rev-vdW-DF2 predicts that Ni(111) with adsorbed MoCl₅ and no other surface species or termination layer (coverage 1.20 per nm², intact) has a shortest bond from adsorbate Mo to surface Ni of 2.34 Å.